{"compound": "diffusion of the substitutional Nb–V_Ni complex along the [1-10]-axis Σ3 (112) symmetric tilt grain boundary of NiAl (CsCl type)", "method": "r2SCAN", "remark": "not checked against measurements; a path might leave an antisite behind; may depend on the cell's width; a lower path may exist", "migration barrier (along [1-10]) [eV]": 2.83, "migration barrier in the easiest direction minus the bulk's [eV]": 0.08, "migration barrier in the easiest direction minus the bulk's, plus the segregation energy [eV]": -0.79}
{"compound": "diffusion of the pair of substitutional Mn and a vacancy on Rh sites along the Σ3 (111)[1-10] symmetric tilt grain boundary in CsCl-type RhAl", "method": "RPBE", "remark": "not checked against measurements; a path might leave an antisite behind", "migration barrier (along [1-10]) [eV]": 2.00, "migration barrier (along [11-2]) [eV]": 2.00, "migration barrier in the easiest direction minus the bulk's [eV]": -1.22, "migration barrier in the easiest direction minus the bulk's, plus the segregation energy [eV]": -1.48}
{"compound": "MoP", "space_group": "P-6m2", "system": "Pd migration by the vacancy mechanism, on Mo's site, paired with a vacancy of Mo", "method": "optB86b-vdW on r2SCAN geometries", "remark": "not checked against measurements; a structure wasn't relaxed in its final electronic state; an upper bound; activation energies built on it missed their lab check", "migration barrier (within the (001) plane) [eV]": 3.89, "upper bound on the migration barrier (in all three dimensions) [eV]": 5.35, "top of the highest hop in which the guest moves (above the lowest guest-vacancy pair) [eV]": 0.84}
{"compound": "diffusion of the pair of substitutional Ge and a vacancy on Al sites in bulk Al3Sc", "method": "PBEsol", "remark": "the same calculation in r2SCAN missed its lab check", "migration barrier [eV]": 1.15}
{"compound": "MoSi2", "space_group": "I4/mmm", "system": "Sn_i diffusion", "method": "r2SCAN", "remark": "not checked against measurements", "migration barrier (within the (001) plane) [eV]": 2.77}
{"compound": "CHf", "space_group": "Fm-3m", "system": "vacancy-mediated silver diffusion, substituting for Hf, as a complex with a vacant Hf site", "method": "RPBE on r2SCAN geometries", "remark": "not checked against measurements; an upper bound; a lower path may be missing; activation energies built on it missed their lab check", "migration barrier (in all three dimensions) [eV]": 6.19, "top of the highest hop in which the guest moves (above the lowest guest-vacancy pair) [eV]": 3.07}
{"compound": "W", "space_group": "Im-3m", "system": "Ir migration by the vacancy mechanism, on W's site, paired with a vacancy of W", "method": "r2SCAN", "remark": "not checked against measurements", "migration barrier (in all three dimensions) [eV]": 1.82, "top of the highest hop in which the guest moves (above the lowest guest-vacancy pair) [eV]": 1.36, "solute-vacancy binding energy (positive if they attract) [eV]": 0.76}
{"compound": "diffusion of the pair of substitutional S and a vacancy on Si sites along the Σ5 (310)[001] symmetric tilt grain boundary in fluorite CoSi2", "method": "PBEsol", "remark": "not checked against measurements; a lower path may exist", "migration barrier (along [001]) [eV]": 2.39, "migration barrier (along [1-30]) [eV]": 3.08, "migration barrier in the easiest direction minus the bulk's [eV]": 0.52, "migration barrier in the easiest direction minus the bulk's, plus the segregation energy [eV]": -1.78}